{"compound": "tetragonal AgPd2Zr(110) surface", "space_group": "P4/mmm", "system": "9.7 Å film", "method": "HSE", "computed band gap [eV]": 0.00}
{"compound": "tetragonal CaZn5Zr4(101) surface", "space_group": "P4/mmm", "system": "9.9 Å film", "method": "HSE", "computed band gap [eV]": 0.00}
{"compound": "monoclinic BMoNb", "space_group": "P2_1/m", "method": "GGA-PBEsol", "computed band gap [eV]": 0.00}
{"compound": "monoclinic Ca8Mg2Rh(001) surface", "space_group": "C2/m", "system": "13.4 Å film", "method": "r2SCAN+SOC", "computed band gap [eV]": 0.00}